- aqueous-phase scission of the silicon–germanium bond in Si(GeH3)F2-GeH3 (a molecular model for SiGe) by the HF2⁻ ion, extra explicit waters: 3, etchant: 1 M, mechanism: associative: ωB97M-V/SMD//B3LYP-D4 (remark: this method missed its lab check; B3LYP-D4 and ωB97M-V disagree, so the saddle may be misplaced; ωB97M-V's barriers for Ge and SiGe are far above those from measured etch rates) maximum Gibbs energy rise from the reactants or any minimum to a later transition state at 25 °C 32.7 kJ/mol, log10 of the Eyring rate constant per bond (s⁻¹) at 25 °C and 1 M etchant 7.1, log_10 of the per-bond second-order Eyring rate constant (M⁻¹ s⁻¹) at 25 °C in the dilute limit 7.1
- acidic hydrolysis of PH(O)(OCH2CH3)-OCH2CH3 at the P-O bond by H3O⁺ in aqueous solution, with 3 extra explicit water molecules and 1 M etchant, via a direct route with no adduct, other than the lowest route identified: ωB97M-V/SMD//B3LYP-D4 (remark: this method missed its lab check; a structure keeps a stray imaginary mode; probably too high, as the hydronium must stay beside the bond) maximum Gibbs energy rise from the reactants or any minimum to a later transition state at 25 °C 125.8 kJ/mol
- cleavage of the Si–H bond in the SiGe cluster model Si(GeH3)3-H by aqueous F⁻, extra explicit waters: 3, etchant: 1 M, mechanism: associative: LC-ωPBE-D3(BJ)/SMD//B3LYP-D4 (remark: this method missed its lab check) maximum Gibbs energy rise from the reactants or any minimum to a later transition state at 25 °C 134.0 kJ/mol, log10 of the Eyring rate constant per bond (s⁻¹) at 25 °C and 1 M etchant -10.7
- silicon oxidation by aqueous H2O2 in the cluster approximation (Si-Si bond of Si(SiH3)(OH)F-SiH3), 3 additional explicit water molecules, 1 M etchant, stepwise oxidation: LC-ωPBE-D3(BJ)/SMD//B3LYP-D4 (remark: this method missed its lab check) maximum Gibbs energy rise from the reactants or any minimum to a later transition state at 25 °C 112.8 kJ/mol, log10 of the Eyring rate constant per bond (s⁻¹) at 25 °C and 1 M etchant -7.0